DFT results

According to r2SCAN+rVV10, BS2F3 [C2/c] (remark: has imaginary modes; without LO-TO splitting) has a maximum zone-center phonon frequency (no LO-TO splitting) of 1474 cm-1.
According to HSE06, electrons as charge carriers in BaSmCuS3 [Cmcm] has a thermopower S with 1e+18 carriers/cm³ at 600 K of -514 uV/K, a thermopower S with 1e+19 carriers/cm³ at 600 K of -318 uV/K and a thermopower S with 1e+20 carriers/cm³ at 600 K of -140 uV/K.
According to r2SCAN+rVV10, Fr2Ag2ZrSe4 [C222] (remark: without LO-TO splitting) has a maximum zone-center phonon frequency (no LO-TO splitting) of 273 cm-1.
At the HSE06 level, BaAgP3O9 [P212121] shows an electronic contribution to the dielectric constant of 2.59, a refractive index n of 1.61, an optical anisotropy Δn of 0.008, a sub-gap reflectivity R of 0.055 and an optical polarizability of 16.8 Å³ per formula unit.
According to HSE06+SOC, valence-band holes in ordered Hf0.5Zr0.5O2 [Cmmm] has a thermopower S with 1e+18 carriers/cm³ at 600 K of 664 uV/K, a thermopower S with 1e+19 carriers/cm³ at 600 K of 466 uV/K, a thermopower S with 1e+20 carriers/cm³ at 600 K of 271 uV/K and a thermopower S with 1e+21 carriers/cm³ at 600 K of 105 uV/K.
At the HSE06+SOC level, BeGeSb2 [I-42d] shows an intrinsic thermopower at 300 K of 60 uV/K, an intrinsic thermopower at 600 K of 45 uV/K and an intrinsic thermopower at 900 K of 37 uV/K.
At the r2SCAN+SOC level, valence-band holes in ordered Mg0.75Zn0.25Te [P-43m] shows a largest ratio of power factor to scattering time at 300 K of 7.7 ×10¹⁰ W/(m K² s), a largest ratio of power factor to scattering time at 600 K of 22 ×10¹⁰ W/(m K² s) and a largest ratio of power factor to scattering time at 900 K of 41 ×10¹⁰ W/(m K² s).
According to HSE06+SOC, half-Heusler MgCuBi [F-43m] has an intrinsic conductivity per unit relaxation time (σ/τ) at T = 300 K of 220 ×10¹⁸ per Ω m s, an intrinsic conductivity per unit relaxation time (σ/τ) at T = 600 K of 220 ×10¹⁸ per Ω m s and an intrinsic conductivity per unit relaxation time (σ/τ) at T = 900 K of 220 ×10¹⁸ per Ω m s.
According to HSE06+SOC, Pb6S5 [C2/m] has a Seebeck coefficient α without doping (third most conductive axis, T = 300 K) of -72 uV/K, a Seebeck coefficient α without doping (third most conductive axis, T = 600 K) of -119 uV/K and a Seebeck coefficient α without doping (third most conductive axis, T = 900 K) of -127 uV/K.
At the r2SCAN level, Ba2Cu3VS6 [C2/c] shows a ν of the strongest IR band of 487 cm-1, an intensity of the strongest infrared line of 474 km/mol, a summed IR intensity ΣI_IR of 2764 km/mol and a largest ωLO among the polar modes of 499 cm-1.
According to r2SCAN, chalcopyrite CuGaSe2 has a mean onsite force constant of the copper atoms of 65 N/m, a mean onsite force constant of the gallium atoms of 149 N/m and a mean onsite force constant of the selenium atoms of 146 N/m.
At the r2SCAN+SOC level, holes in AgHfF5 [Immm] shows a largest ratio of power factor to scattering time at 300 K of 23 ×10¹⁰ W/(m K² s), a largest ratio of power factor to scattering time at 600 K of 26 ×10¹⁰ W/(m K² s) and a largest ratio of power factor to scattering time at 900 K of 22 ×10¹⁰ W/(m K² s).
According to r2SCAN, CuAl3As2Se2 [P-4m2] (600 K) has a cutoff frequency for 50% of the phonon heat transport of 44 cm-1 and a cutoff frequency for 90% of the phonon heat transport of 116 cm-1.
At the HSE06 level, ZnMoO4 [P2/c] shows an electronic contribution to the dielectric constant of 4.94, a refractive index n of 2.22, an optical anisotropy Δn of 0.199, a sub-gap reflectivity R of 0.144 and an optical polarizability of 8.86 Å³ per formula unit.
At the r2SCAN level, NaCd2Zn2P3 [R-3m] (at 300 K) shows a cutoff frequency for 50% of the phonon heat transport of 56 cm-1 and a cutoff frequency for 90% of the phonon heat transport of 119 cm-1.
At the r2SCAN+SOC level, electrons in α-MoSi2 [I4/mmm] (remark: The undoped crystal's own electrons and holes change the coefficient by 10 μV/K or more up to 10²¹ per cm³ at 300 K, up to 10²¹ at 600 K and up to 10²¹ at 900 K, and the second set's often at heavier doping and lower temperature too. Those values hang on the overlap, and on giving electrons and holes the same relaxation time. HSE06 gives these bands no gap) shows a thermopower S with 1e+18 carriers/cm³ at 300 K of 0 uV/K, a thermopower S with 1e+19 carriers/cm³ at 300 K of 0 uV/K, a thermopower S with 1e+20 carriers/cm³ at 300 K of 0 uV/K and a thermopower S with 1e+21 carriers/cm³ at 300 K of -1 uV/K.
According to HSE06+SOC, electrons as charge carriers in LiBaGe2 [Pnma] has a thermopower S with 1e+18 carriers/cm³ at 900 K of 3 uV/K, a thermopower S with 1e+19 carriers/cm³ at 900 K of 3 uV/K, a thermopower S with 1e+20 carriers/cm³ at 900 K of 3 uV/K and a thermopower S with 1e+21 carriers/cm³ at 900 K of 8 uV/K.
At the HSE06 level, orthoferrite SmFeO3 [Pnma] shows an electronic contribution to the dielectric constant of 5.07, a refractive index n of 2.25, an optical anisotropy Δn of 0.036, a sub-gap reflectivity R of 0.148 and an optical polarizability of 8.03 Å³ per formula unit.
At the r2SCAN+SOC level, electrons as charge carriers in CsAuF6 [R-3] (remark: The electrons are so heavy that they may hop rather than move in bands, which the calculation assumes) shows a thermopower S with 1e+18 carriers/cm³ at 300 K of -811 uV/K, a thermopower S with 1e+19 carriers/cm³ at 300 K of -612 uV/K, a thermopower S with 1e+20 carriers/cm³ at 300 K of -414 uV/K and a thermopower S with 1e+21 carriers/cm³ at 300 K of -217 uV/K.
According to r2SCAN, wurtzite BeO [P63mc] has a temperature coefficient of the valence band edge at 300 K (fixed lattice) of 0.15 meV/K, a VBM ZPR (fixed lattice) of 398 meV and an electron–phonon renormalisation of the valence band maximum at 300 K with fixed lattice parameters of 415 meV.
According to r2SCAN+SOC, valence-band holes in double perovskite Ca2LuNbO6 has a thermopower S with 1e+18 carriers/cm³ at 300 K of 720 uV/K, a thermopower S with 1e+19 carriers/cm³ at 300 K of 522 uV/K, a thermopower S with 1e+20 carriers/cm³ at 300 K of 330 uV/K and a thermopower S with 1e+21 carriers/cm³ at 300 K of 162 uV/K.
At the r2SCAN level, Ca2WN3 [P-1] shows a vibrational free energy at 50 K of 62 meV atom⁻¹, a vibrational free energy at 100 K of 60 meV atom⁻¹, a vibrational free energy at 200 K of 48 meV atom⁻¹, a vibrational free energy at 298 K of 29 meV atom⁻¹, a vibrational free energy at 600 K of -68 meV atom⁻¹ and a vibrational free energy at 1000 K of -252 meV atom⁻¹.
At the r2SCAN level, the Ba 3d core level of Ba2Sn3O8 [C2/m] (reference: barium, in space group 229) shows a VBM-referenced binding energy (BE) of 777.79 eV, a XPS chemical shift of -2.71 eV, an initial-state contribution to the core-level shift of -4.77 eV and a final-state part of the XPS binding energy shift of 2.06 eV.
At the r2SCAN+U level, CrTiMoO6 [P42nm] (300 K) shows a cutoff frequency for 50% of the phonon heat transport of 94 cm-1 and a cutoff frequency for 90% of the phonon heat transport of 253 cm-1.